DFT results

W2C (P-31m), dissolved Bi, rich limits set by the pure elements or spontaneous vacancies, ignoring other compounds by RPBE on r²SCAN geometries (remark: the same calculation in r2SCAN missed its lab check; this route is in doubt) => equilibrium E_a for W-vacancy-assisted diffusion from the ground-state site, W-rich 3.35 eV, equilibrium E_a for W-vacancy-assisted diffusion from the ground-state site, C-rich 3.30 eV
WC (P-6m2, No. 187), solute Ti atoms, element-rich limits at μ_i = μ_i(pure element) or where a vacancy formation energy reaches zero, other compounds neglected by PBEsol on r²SCAN geometries (remark: the same calculation in r2SCAN missed its lab check; may not be converged with the cell's size; this route is in doubt) => equilibrium E_a for W-vacancy-assisted diffusion from the ground-state site, W-rich 10.25 eV, equilibrium E_a for W-vacancy-assisted diffusion from the ground-state site, C-rich 9.76 eV